Simulation summary

transition-state theory on r2SCAN+rVV10 with PBEsol's prefactor predicts that a single Ru adatom at an A step (with a square microfacet), with Si in every third site of its edge, of Ru(0001) (remark: this method missed its lab check on barriers; functionals disagree on its spin; the slab's magnetism may be an artefact; the added element's arrangement is assumed) has a step-down hop rate per path at 25 °C of 0.27 s⁻¹, a step-down hop rate per path at 100 °C of 110 s⁻¹, a step-down hop rate per path at 250 °C of 100000 s⁻¹ and a step-down hop rate per path at 400 °C of 4.7e+06 s⁻¹.

transition-state theory on PBEsol with r2SCAN+rVV10's prefactor gives a single adatom of Co at a step of type A (square microfacet) on Au(111) (remark: the same calculation in r2SCAN+rVV10 missed its lab check on barriers) a step-down hop rate per path at 25 °C of 4000 s⁻¹, a step-down hop rate per path at 100 °C of 240000 s⁻¹, a step-down hop rate per path at 250 °C of 2.6e+07 s⁻¹ and a step-down hop rate per path at 400 °C of 3.5e+08 s⁻¹.

transition-state theory on PBEsol predicts that a lone Sn adatom on stepped Rh(111) at the B step (triangular microfacet) (remark: the same calculation in r2SCAN+rVV10 missed its lab check on barriers) has a step-down hop rate per path at 25 °C of 430 s⁻¹, a step-down hop rate per path at 100 °C of 34000 s⁻¹, a step-down hop rate per path at 250 °C of 5.1e+06 s⁻¹ and a step-down hop rate per path at 400 °C of 8.1e+07 s⁻¹.

transition-state theory on r2SCAN+rVV10 gives a lone Ag adatom on stepped Al(111) at the B step (triangular microfacet) (remark: this method missed its lab check on barriers) a step-down hop rate per path at 25 °C of 3.6e+08 s⁻¹, a step-down hop rate per path at 100 °C of 2e+09 s⁻¹, a step-down hop rate per path at 250 °C of 1.3e+10 s⁻¹ and a step-down hop rate per path at 400 °C of 3.9e+10 s⁻¹.

transition-state theory on RPBE with r2SCAN+rVV10's prefactor gives a single Sb adatom at an A step (with a square microfacet) of Zn(0001) (remark: the same calculation in r2SCAN+rVV10 missed its lab check on barriers; only a scale, as the barrier is under 3 kT) a step-down hop rate per path at 100 °C of 1.6e+11 s⁻¹, a step-down hop rate per path at 250 °C of 3.4e+11 s⁻¹ and a step-down hop rate per path at 400 °C of 5.2e+11 s⁻¹.

transition-state theory on r2SCAN+rVV10 predicts that a single Pt adatom at a B step (with a triangular microfacet) of Os(0001) (remark: this method missed its lab check on barriers) has a step-down hop rate per path at 25 °C of 2.7e+07 s⁻¹, a step-down hop rate per path at 100 °C of 2.3e+08 s⁻¹, a step-down hop rate per path at 250 °C of 2.6e+09 s⁻¹ and a step-down hop rate per path at 400 °C of 9.9e+09 s⁻¹.

transition-state theory on PBEsol predicts that a single adatom of Sb at a step of type A (square microfacet) on Pt(111) (remark: the same calculation in r2SCAN+rVV10 missed its lab check on barriers) has a step-down hop rate per path at 25 °C of 91 s⁻¹, a step-down hop rate per path at 100 °C of 11000 s⁻¹, a step-down hop rate per path at 250 °C of 2.6e+06 s⁻¹ and a step-down hop rate per path at 400 °C of 5.5e+07 s⁻¹.

transition-state theory on RPBE with PBEsol's prefactor gives Ti/Ta(110), single adatom at a close-packed step (remark: the same calculation in r2SCAN+rVV10 missed its lab check on barriers; functionals disagree on its spin) a step-down hop rate per path at 25 °C of 2.9e-10 s⁻¹, a step-down hop rate per path at 100 °C of 7.8e-06 s⁻¹, a step-down hop rate per path at 250 °C of 0.88 s⁻¹ and a step-down hop rate per path at 400 °C of 560 s⁻¹.

transition-state theory on PBEsol with r2SCAN+rVV10's prefactor gives Zr/Ir(100), single adatom at a close-packed step (remark: the same calculation in r2SCAN+rVV10 missed its lab check on barriers) a step-down hop rate per path at 25 °C of 1.4e-18 s⁻¹, a step-down hop rate per path at 100 °C of 1.7e-12 s⁻¹, a step-down hop rate per path at 250 °C of 1.4e-05 s⁻¹ and a step-down hop rate per path at 400 °C of 0.10 s⁻¹.